With DFT (r2SCAN), we obtain for Cl at the Σ3 (112)[1-10] symmetric tilt grain boundary in bcc W (most stable interstitial site, one solute atom per 0.74 nm²) (remark: this method missed its lab check) a segregation energy relative to a substitutional site in bulk W (negative = favorable segregation) of 1.05 eV.